Computed values

Calculations on ordered Mg0.25Cd0.75S0.5Se0.5 in R3m, no. 160 (+3% biaxial strain in the (0001) plane) with DFT-HSE06 yield a calculated E_g^dir of 1.218 eV, a strain energy of 14.06 meV per atom and a ⟨σ_∥⟩ (tension positive) of 3.645 GPa.
Calculations on ordered CuGa0.5Al0.5O2 in P-3m1, no. 164 (+0.8% biaxial strain in the (0001) plane) with DFT (LDA) yield a calculated E_g^dir of 2.084 eV.
With HSE06+D3(BJ), we obtain for LuTaS4 in P2/m (on the lattice of ScTaS4) a calculated E_g^dir of 0.452 eV, a Hill-averaged shear modulus G_H of 39.77 GPa, a Hill-averaged Young's modulus of 96.95 GPa and a ν (Hill average) of 0.219.
Calculations on carbon dioxide (CO2) in C2/c, no. 15 (at 3 GPa) with revM11 yield a calculated E_g^dir of 14.11 eV.
With HISS+SOC, we obtain for CIN in R3m, no. 160 a calculated E_g^dir of 6.159 eV.
Calculations on Ti3Si4C7 in R3m (+2.4% biaxial strain in the (0001) plane) with HLE16 yield a calculated E_g^dir of 1.529 eV.
With DFT-HSE06, we obtain for Ge6SSe3Te2 in P3m1 (+2% biaxial strain in the (0001) plane) a calculated E_g^dir of 0.890 eV, a strain energy of 5.518 meV per atom and a ⟨σ_∥⟩ (tension positive) of 1.925 GPa.
With HSEsol, we obtain for HgBaAsF in P4/nmm, no. 129 (on the lattice of BaCdAsF) a calculated E_g^dir of 0.204 eV.